DFT results

1. hydrolysis of the Si–Ge bond in the SiGe cluster model Si(GeH3)(OH)2-GeH3 by H2O in aqueous solution, associative pathway in pure water, 4 extra explicit H2O: B3LYP-D4/C-PCM (remark: this method missed its lab check; ωB97M-V's barriers for Ge and SiGe are far above those from measured etch rates) Gibbs energy rise at 25 °C (between the two points that set ωB97M-V's barrier) 76.8 kJ/mol
2. the aqueous cleavage of the Hf-O bond of Hf(OH)3-OHf(OH)3 (a cluster model of HfO2) by water, 2 further explicit waters, in pure water, hydrolysis: B3LYP-D4/C-PCM (remark: this method missed its lab check; the metal has fewer neighbors than in many solids, so may react far more easily than its film; the metal may hold too few waters; ωB97M-V's barriers on metals are below measured ones; forms with a further bridge, which can be much lower, were left out) Gibbs energy rise at 25 °C (between the two points that set ωB97M-V's barrier) 45.5 kJ/mol
3. aqueous oxidation of the Si-C bond of Si(OSiH3)2(OH)-CH3 (a cluster model of a low-k organosilicate) by HO2⁻, extra explicit H2O: 3, etchant: 1 mol/L, reaction type: multistep oxidation: B3LYP-D4/C-PCM (remark: this method missed its lab check) Gibbs energy rise at 25 °C (between the two points that set ωB97M-V's barrier) 120.6 kJ/mol
4. aqueous Si-Ge oxidation by CH3CO3H (SiGe cluster model: Si(OH)3-Ge(SiH3)3), extra explicit H2O: 3, etchant: 1 mol/L, reaction type: multistep oxidation: B3LYP-D4/C-PCM (remark: this method missed its lab check; ωB97M-V's barriers for Ge and SiGe are far above those from measured etch rates) Gibbs energy rise at 25 °C (between the two points that set ωB97M-V's barrier) 56.1 kJ/mol
5. aqueous Zr-O scission with OH⁻ as the etching species (Zr(OH)3-OZr(OH)3 cluster for ZrO2), 4 additional explicit water molecules, 1 M etchant, hydrolysis: B3LYP-D4/C-PCM (remark: this method missed its lab check; the metal has fewer neighbors than in many solids, so may react far more easily than its film; the metal may hold too few waters; ωB97M-V's barriers on metals are below measured ones; forms with a further bridge, which can be much lower, were left out) Gibbs energy rise at 25 °C (between the two points that set ωB97M-V's barrier) 39.9 kJ/mol
6. splitting of Ge(OH)3-OSiH3 (model cluster for the oxide of SiGe) at its Ge–O bond with OH⁻ as the etchant in aqueous medium, associative path, 1 extra explicit water, 1 M etchant: B3LYP-D4/C-PCM (remark: this method missed its lab check; with so few waters the barrier may be far off) Gibbs energy rise at 25 °C (between the two points that set ωB97M-V's barrier) 27.7 kJ/mol
7. the aqueous cleavage of the Si-O bond of Si(CH2CH2CF3)(CH3)2-OSiH3 (a cluster model of a silylated oxide or low-k film) by H3PO4, 3 further explicit waters, etchant at 1 mol/L, direct path with no adduct: B3LYP-D4/C-PCM (remark: this method missed its lab check) Gibbs energy rise at 25 °C (between the two points that set ωB97M-V's barrier) 111.7 kJ/mol
8. Si–N bond cleavage in Si(CH3)(NH2)2-NHSiH3 (SiCN cluster model) by HF with HCl in aqueous solution, reactants plus 3 explicit H2O, preformed etchant complex conc. 1 M, associative mechanism: B3LYP-D4/C-PCM (remark: this method missed its lab check; probably overstates the barrier, as another protonated group would leave first; ωB97M-V's Si-N barriers are far below those from measured etch rates) Gibbs energy rise at 25 °C (between the two points that set ωB97M-V's barrier) 49.1 kJ/mol